Calculated properties

| compound | space group | system | theory | remark | result |
|---|---|---|---|---|---|
| rock-salt tantalum carbide | Fm-3m | Au–vacancy defect pair (Au_Ta–Va_Ta), in the lowest form on its migration path | PBEsol | a rival form or path lies close; not checked against measurements | lowest eigenvalue of the elastic dipole tensor (positive for lattice expansion) 2.7 eV; intermediate principal elastic dipole component (sign convention: positive = expansive) 7.7 eV; maximum eigenvalue of the elastic dipole tensor Pij (positive = expansive) 17.3 eV |
| Si2Cl6 adsorbed on Si-terminated C54-TiSi2(111) precovered with 1.7 C6H6 per nm² | - | 1.82 nm² cell | rev-vdW-DF2 | - | net Bader charge of the adsorbate -0.08 e; work function shift upon adsorption 0.01 eV; ω_max of the adsorbate (harmonic) 580 cm⁻¹ |
| thermal ALD of NiAl on Al-terminated NiAl(100) from Ni(CO)4, then Al(N(CH3)2)3, then H2 | - | doses: 10 Pa for 2 s then 100 Pa for 10 s then 100 Pa for 10 s, with 5 s purges | a mean-field microkinetic model on r2SCAN+rVV10//rev-vdW-DF2 (worse than guessing on published processes) | this model missed its lab check; growth from the precursor alone may be false; the model has no sink for the precursor's carbon, so any that stays limits growth; saturation is unsure, as dense layers rebuild the surface; unlimited, CVD-like growth from an endless supply of gas, with solid C favoured; the precursor alone deposits more if its residues can form a compound; not yet steady | net GPC (Al, 200 °C) 1.2 atoms/nm²; net GPC (Ni, 200 °C) 0.85 atoms/nm² |
| amorphous SiO2 with 4.1 Si-CH3 per nm² | - | one impact of a neutral 50 eV Ar atom, incident along the normal, on a line that passes 0.98 Å from H 1.2 Å above the top and 1.54 Å from H 1.4 Å above the top, slab at 0 K, at the moment of the greatest force on the projectile | r2SCAN molecular dynamics | the slab is thin for this impact; one trajectory, not a mean; a learned potential made the glass | depth of the impinging particle referenced to the topmost atom of the host (positive downwards) 0.39 Å |
| hydroxylated α-Al2O3(0001), with 15.3 bridging OH per nm², then modified (added HF: 0.7 per nm²) | - | recoil ejection of F from the surface, kick along the outward normal to the F atom, which has 2 F-Al bonds to the surface and lies 3.22 Å below the highest atom, 1.37 nm² cell at 0 K | r2SCAN molecular dynamics | not checked against measurements; it probably comes clear as an ion, and the cost of making it neutral is counted; from the kinematics of one elastic head-on hit from behind, so not a sputtering threshold | minimum incident He ion energy to reach the recoil threshold 16.5 eV; minimum incident Ne ion energy to reach the recoil threshold 9.49 eV; minimum incident Ar ion energy to reach the recoil threshold 10.8 eV; minimum incident Kr ion energy to reach the recoil threshold 15.7 eV; minimum incident Xe ion energy to reach the recoil threshold 21.5 eV; threshold electron energy for knock-on ejection 76.3 keV |
| (111) surface of germanium with every outermost atom terminated by a single hydrogen atom | - | etch step (*Ge)2Ge(OH)2 + HF(g) → (*Ge)GeF(OH)2 + *GeH (HF breaking the Ge-Ge back bond; once the site has reacted with 1 H2O), 1.25 nm² cell | r2SCAN+rVV10 | - | Ge-F distance at the transition state (a bond that the reaction forms) 2.04 Å; Ge-H distance at the transition state (a bond that the reaction forms) 1.80 Å; fluorine–hydrogen separation in the transition state for the bond that breaks 1.15 Å; TS bond distance of the Ge–Ge bond cleaved in the reaction 3.15 Å; TS imag. freq. (lower limit) 660 cm⁻¹ |
| Nb | Im-3m | free-standing 0.7 nm thick (110) film, 3 atomic layers, with 6.4 N atoms/nm² adsorbed in an ordered layer on the top face | r2SCAN | this method missed its lab check on elements' work functions | average work function of the top and bottom surfaces 4.55 eV |
| aqueous conversion of [Ru(C2H5O7P2)(OH)(H2O)2] (octahedral, triplet, ligand bound by 1 alcohol O and 2 phosphoryl O, protonated at phosphoryl O ×2) to [Ru(C2H6O7P2)(OH)2(H2O)2] (octahedral, triplet, ligand bound by 2 phosphoryl O, protonated at alcohol O and phosphoryl O ×2) | - | balanced by liquid water; ligand, in any protonation state: 1-hydroxyethane-1,1-diphosphonate | ωB97M-V/SMD//B3LYP-D4 with 12 explicit outer waters and a learned potential's vibrations | not checked against measurements; unsure by about 10 kJ/mol | standard ΔG at 25 °C 27.0 kJ/mol |
| orthorhombic platinum silicide | Pnma | unsupported Ø 0.98 nm nanowire with [100] axial orientation, made, 28 atoms per repeat, as Pt14Si14, 300 K, current along the wire | PBEsol + non-self-consistent spin-orbit coupling on rescaled r2SCAN geometries | not checked against measurements; partly reconstructed from the ideal cut | Sharvin conductance 3.06 G₀; conductance per unit cross-section in the ballistic limit 0.318 ×10¹⁵ S/m²; specific ballistic conductance (G/A) divided by its bulk value 0.706; electrical conductivity normalized to the bulk value for the same constant relaxation time 0.372 |
| cubic Al2Sc | Fd-3m | unsupported (111) film with a thickness of 2.4 nm, made, 21 atomic layers, both faces Al-terminated and cut 1.64 Å above the next Sc layer, 300 K, current along [1-21] | PBEsol on rescaled r2SCAN geometries | not checked against measurements | conductance per unit width in the ballistic limit 13.5 G₀/nm; conductance per unit cross-section in the ballistic limit 0.437 ×10¹⁵ S/m²; specific ballistic conductance (G/A) divided by its bulk value 0.799; electrical conductivity normalized to the bulk value for the same constant relaxation time 0.637 |
| zinc-blende boron phosphide | F-43m | Bi dopant on a B site | G0W0@r2SCAN + r2SCAN relaxation energies | spin-orbit coupling matters here, and is left out; an unsure finite-size correction; not converged with the cell's size; not checked against measurements | (2+/+) CTL above the VBM 0.83 eV |
| β-Si3N4(0001) covered with NH2 (6.0 nm⁻²) and NH (6.0 nm⁻²) | - | band of the symmetric C-H stretch of CH3 bonded to C (one mode per cell) at the reacting site after the step N-Hf(NH2)(NEtMe)2* + NH3 → N-Hf(NH2)2(NEtMe)* + HNEtMe (earlier: Hf(NEtMe)4 binds at N-H and loses NEtMe as HNEtMe, then NH3 replaces the grafted group's NEtMe with NH2, releasing HNEtMe), 1.5 nm² cell | r2SCAN+rVV10 | the product may have lower forms | average bond length for the stretching mode 1.093 Å; longitudinal interatomic force constant (Cartesian IFC) of the bond 29.7 eV/Å² |